Simulation summary

According to PBEsol on HSE06 geometries, iridium replacing aluminum in aluminium nitride (charge 0, spin 1, about C3v symmetry, nucleus: Al with 4 N at 1.88 to 1.91 Å, 3.21 Å from the atom with the most spin, mean of 3 alike) (remark: the isotropic part lacks core polarization) has an isotropic ²⁷Al hyperfine coupling a of 6.73 MHz and an axial ²⁷Al hyperfine coupling b (A∥ = a + 2b) of 0.58 MHz.